Simulation summary

hexagonal Ag1 F2 Fe1 O1 [P63/mmc]; r²SCAN+U; magnetic moment: 0.00 μ_B/atom
orthorhombic Ge1 Hf1 Sc3 Si7 [Pmm2]; r2SCAN; magnetic moment: 0.00 μ_B/atom
Fe3TiO6 [P1]; r²SCAN+U; magnetic moment: 0.60 μ_B/atom
orthorhombic manganese metagermanate [Pnna]; r²SCAN+U; magnetic moment: 0.00 μ_B/atom
monoclinic KScSn2S6 (potassium scandium tin sulfide) [C2/m]; r²SCAN+rVV10; magnetic moment: 0.00 μ_B/atom
tetragonal MgAu2O4 (magnesium gold oxide) [P-42c]; r2SCAN; magnetic moment: 0.00 μ_B/atom
monoclinic Ba2Cr5O10 (barium chromium oxide) [C2/m]; r2SCAN (remark: the magnetic order is undecided); magnetic moment: 0.47 μ_B/atom
monoclinic NaMn2O4 (sodium manganese oxide) [C2/m]; r2SCAN; magnetic moment: 0.00 μ_B/atom
monoclinic Cs4BiBr3 (cesium bismuth bromide) [C2/m]; r²SCAN+rVV10; magnetic moment: 0.00 μ_B/atom
monoclinic V2AlB6 (vanadium aluminum boride) [C2/m]; PBE; magnetic moment: 0.00 μ_B/atom
trigonal K1 N1 O5 Pd1 [P3]; r2SCAN; magnetic moment: 0.00 μ_B/atom
Na2MnFeH6 [R3m]; PBE; magnetic moment: 0.50 μ_B/atom
orthorhombic As1 Cd2 I3 Zn1 [Amm2]; r2SCAN; magnetic moment: 0.00 μ_B/atom
tetragonal F1 Mn1 O1 [I41/a]; r2SCAN; magnetic moment: 0.00 μ_B/atom
Na2BaMg2Ge2 [R-3m]; PBE; magnetic moment: 0.00 μ_B/atom
Sr3Pb3Fe2O12 [R3]; r²SCAN+U; magnetic moment: 0.00 μ_B/atom
orthorhombic Ho-Al compound Ho3Al10 [Immm]; PBE (remark: 4f moments left out); magnetic moment: 0.00 μ_B/atom
tetragonal Au2 Cl5 Cs2 I1 [I4mm]; r²SCAN+rVV10; magnetic moment: 0.00 μ_B/atom
orthorhombic YRhB4 (yttrium rhodium boride) [Pbam]; r2SCAN; magnetic moment: 0.00 μ_B/atom
cubic Ti6FeSb2 (titanium iron antimonide) [Fm-3m]; PBE; magnetic moment: 0.00 μ_B/atom
calcite lutetium borate; PBE; magnetic moment: 0.00 μ_B/atom
rhombohedral Ba2BiOsO6 (barium bismuth osmium oxide) [R-3]; r2SCAN; magnetic moment: 0.00 μ_B/atom
C15 HfCo2 [Fd-3m]; PBE; magnetic moment: 0.41 μ_B/atom
Be2CO4 [I-42d]; PBE; magnetic moment: 0.00 μ_B/atom
rhombohedral Ti-V-Cu compound Ti2V3Cu [R-3m]; PBEsol; magnetic moment: 0.00 μ_B/atom
orthorhombic EuPt5H4 (europium platinum hydride) [Cmmm]; r2SCAN (remark: the magnetic order is undecided); magnetic moment: 0.69 μ_B/atom
triclinic La2CoVO6 (lanthanum cobalt vanadium oxide) [P-1]; r²SCAN+U; magnetic moment: 0.10 μ_B/atom
Sr3(SO4)2(TeO3) [P1]; r2SCAN; magnetic moment: 0.00 μ_B/atom
orthorhombic Cs2 S2 Te1 [Cmc21]; PBE; magnetic moment: 0.00 μ_B/atom
cubic Na-Tl compound Na3Tl [Pm-3n]; r2SCAN; magnetic moment: 0.00 μ_B/atom
Mg2SiS4 [I-42m]; r2SCAN; magnetic moment: 0.00 μ_B/atom
monoclinic Cl2 I1 Y2 [C2/m]; r²SCAN+rVV10; magnetic moment: 0.00 μ_B/atom